compound & space group & case & theory & result \\
\hline
Zr$_{3}$TaSe$_{8}$ & P2/m, No. 10 & freestanding sheet, 2 layers & optB86b-vdW & work function 5.23 eV \\
KCaCO$_{3}$F & P$\bar{6}$m2, No. 187 & neutral missing potassium atom, 28-atom cell, from the pure elements & vdW-DF-cx & defect formation energy 5.10 eV \\